Simulation summary

1. Pt2RhSn [P4/mmm]: HSE06 incompressibility 231 GPa
2. Al4Br2ClIS4 [P1]: PET-OMat-S+D3(BJ) (machine-learned potential) incompressibility 13 GPa
3. C2HfNZr2 [P-3m1]: PBEsol incompressibility 251 GPa
4. ordered Mo1.5W0.5O3 [R3]: PBEsol incompressibility 301 GPa
5. CdSb2 [I4_122]: PBEsol incompressibility 36 GPa
6. AuNi2Y3 [P4/mmm]: HSE06 incompressibility 87 GPa
7. CaCu2Sn2 [C2/m]: HSE06 incompressibility 64 GPa
8. ZnZr5 [P-62m]: PBEsol incompressibility 97 GPa
9. CdHg3Se3Te [R3m]: vdW-DF2 incompressibility 33 GPa
10. NaSr2InBr6 [R3]: MACE-MPA-0 (machine-learned potential) incompressibility 18 GPa
11. CsNaLiSb [R3m]: PBEsol incompressibility 13 GPa
12. Na2SnZrSe2S2 [P2/m]: PBEsol incompressibility 41 GPa
13. Ca6SeTe5 [C2/m]: PET-OMAD-S (machine-learned potential) incompressibility 41 GPa
14. MgCdZnO3 [P3m1]: PBEsol incompressibility 119 GPa
15. Ca5MgSe6 [Cm]: MACE-MPA-0 (machine-learned potential) incompressibility 31 GPa
16. Ta3NbRe2 [P4/mmm]: HSE06 incompressibility 257 GPa
17. CScSnZr [P-3m1]: HSE06 incompressibility 119 GPa
18. CuMnNNi2 [P4/mmm]: MACE-MPA-0 (machine-learned potential) (remark: not the ground state) incompressibility 174 GPa
19. AsIn2LiS2 [I-4m2]: PBEsol incompressibility 43 GPa
20. CaLaPt2As2 [P-3m1]: SevenNet-0 (machine-learned potential) incompressibility 74 GPa
21. AuHfSc2 [P4/mmm]: HSE06 incompressibility 92 GPa
22. LuO3Sc [P-6m2]: SevenNet-l3i5 (machine-learned potential) incompressibility 138 GPa
23. CaIn2Mg6 [P4/mmm]: PET-OMat-S (machine-learned potential) incompressibility 34 GPa
24. MoAgGa2 [P4/mmm]: PBEsol incompressibility 156 GPa